{"formula": "hexagonal BaYPd8B2", "sg": "#191", "xc": "r2SCAN", "enthalpy of formation [eV per atom]": -0.6}
{"formula": "Zr3Fe4Ge4", "sg": "Immm", "xc": "r2SCAN", "enthalpy of formation [eV per atom]": -0.5}